compound & case & method & remark & N_s↑ − N_s↓ in the atom's PAW sphere [electrons] \\
\hline
low-density amorphous InGaZnO4 (5.53 g/cm³) & H atom (neighbours Zn at 1.64 Å (which has 2 O), In at 2.01 Å (4 O); nearest O at 2.74 and 2.80 Å) at an O vacancy holding one H (charge 0; as H on metal; the missing O was bonded to 1 In and 2 Zn; nearest metals Zn at 1.5 Å, Zn at 2.2 Å, In at 2.3 Å, Ga at 3.0 Å and Zn at 3.4 Å) & DFT-r2SCAN & a learned potential made the glass; it may ionize in a larger cell; this form is never the stable one in HSE06 & 0.037 \\